DFT results

optB88-vdW//rev-vdW-DF2 gives MoHOF3* dissociation to MoOF3* + H* at the (110) surface of molybdenum (remark: this method puts whole depositions too far uphill) a reaction energy relative to isolated adsorbed species, without coadsorbate interactions of -0.67 eV. r²SCAN+rVV10//rev-vdW-DF2 predicts that CH3OH* dissociation to CH3O* + H* at the (0001) surface of cobalt (remark: not checked against measurements) has a reaction energy relative to isolated adsorbed species, without coadsorbate interactions of -1.05 eV.